{"formula": "InAl3PSb3", "sg": "R3m", "xc": "r2SCAN", "minimum optical phonon frequency ω_min at the Γ point (imaginary modes negative) [cm⁻¹]": 42.36}
{"formula": "In4AsPBi2", "sg": "I-4", "xc": "HSE06", "calculated band gap [eV]": 0.00}
{"formula": "B11 TiAg", "sg": "P4/nmm", "case": "under +1.2% shear between [100] and [001]", "xc": "r2SCAN", "minimum optical phonon frequency ω_min at the Γ point (imaginary modes negative) [cm⁻¹]": 91.81}
{"formula": "TiPt5P", "sg": "P4/mmm", "case": "under +0.75% shear between [110] and [001]", "xc": "HSE06", "calculated band gap [eV]": 0.00}
{"formula": "LiAgLuBiTe4", "sg": "P2/m", "xc": "AM05", "formation enthalpy [eV per atom]": -0.65}
{"formula": "C4BiSbO6", "sg": "Cm", "xc": "r2SCAN+D3(BJ)", "mean atomic volume [Å^3/atom]": 13.4}
{"formula": "Si2GeSn", "sg": "P3m1", "case": "(10-10) plane strained biaxially by -3%, remaining dimensions unchanged", "xc": "GFN1-xTB (tight binding)", "ΔE vs. the undeformed cell [meV per atom]": 25.66, "mean biaxial stress (tension positive) [GPa]": -5.900}
{"formula": "K3TaSe3S", "sg": "Cm", "xc": "PET-OMAD-S (machine-learned potential)", "arithmetic mean of the Voigt and Reuss shear moduli [GPa]": 8.78, "Young's modulus (Voigt–Reuss–Hill average) [GPa]": 22.72, "Poisson's ratio (Hill)": 0.294, "polycrystalline longitudinal sound velocity [km s⁻¹]": 2.847, "polycrystalline transverse sound velocity [km s⁻¹]": 1.538, "Debye temperature (elastic) [K]": 161.5}